| Formula | Symmetry | Case | Functional | Strain energy [meV per atom] | Mean in-plane stress σ∥ (positive = tensile) [GPa] |
|---|---|---|---|---|---|
| In3P2As | Cm | biaxial ε∥ = -3%, (001) plane | DFT-PBE | 18.34 | -3.602 |